* LiBaTe2 in P4/nmm: r2SCAN+rVV10 bare Drude plasma energy 4.30 eV, minimum unscreened ħω_p over polarizations 0.09 eV, lowest volume plasmon energy Ep 2.13 eV, optical transparency window width ΔE above the plasmon 0.91 eV, solar absorptivity of the opaque material 53 %, T_lum (film thickness 10 nm) 90 %
* intermetallic Y6Ru5In in Cmmm: DFT-r2SCAN bare Drude plasma energy 3.86 eV, minimum unscreened ħω_p over polarizations 3.49 eV, lowest volume plasmon energy Ep 11.15 eV, quasi-static Q_LSPR (−ε1/ε2) at 633 nm 0.38, solar absorptivity of the opaque material 41 %, T_lum (film thickness 10 nm) 39 %
* intermetallic MnCoNiGa in F-43m: DFT-r2SCAN bare Drude plasma energy 5.67 eV, lowest volume plasmon energy Ep 15.69 eV, solar absorptivity of the opaque material 47 %, T_lum (film thickness 10 nm) 21 %, average imaginary part of the interband relative permittivity (800–2500 nm) 7.1
* intermetallic MnIr2Zn in Fm-3m: DFT-r2SCAN bare Drude plasma energy 4.20 eV, lowest volume plasmon energy Ep 20.87 eV, solar absorptivity of the opaque material 41 %, T_lum (film thickness 10 nm) 17 %, average imaginary part of the interband relative permittivity (800–2500 nm) 33
* calcium actinium silicide (CaAc2Si2) in P4/mbm: DFT-r2SCAN bare Drude plasma energy 2.10 eV, minimum unscreened ħω_p over polarizations 2.02 eV, lowest volume plasmon energy Ep 12.11 eV, solar absorptivity of the opaque material 52 %, T_lum (film thickness 10 nm) 26 %, spectral width of the hyperbolic regime 0.00 eV
* calcium palladium arsenide (Ca2Pd2As) in Immm: DFT-r2SCAN bare Drude plasma energy 3.67 eV, minimum unscreened ħω_p over polarizations 0.40 eV, lowest volume plasmon energy Ep 11.22 eV, interband absorption edge 0.32 eV, solar absorptivity of the opaque material 51 %, T_lum (film thickness 10 nm) 26 %
* intermetallic CaLaAgZn in F-43m: DFT-r2SCAN bare Drude plasma energy 3.85 eV, lowest volume plasmon energy Ep 3.58 eV, optical transparency window width ΔE above the plasmon 0.00 eV, quasi-static Q_LSPR (−ε1/ε2) at 633 nm 0.24, solar absorptivity of the opaque material 41 %, T_lum (film thickness 10 nm) 35 %
* intermetallic Pt3Cd in Cmmm: DFT-r2SCAN bare Drude plasma energy 6.70 eV, minimum unscreened ħω_p over polarizations 5.91 eV, lowest volume plasmon energy Ep 22.24 eV, quasi-static Q_LSPR (−ε1/ε2) at 633 nm 0.60, solar absorptivity of the opaque material 28 %, T_lum (film thickness 10 nm) 25 %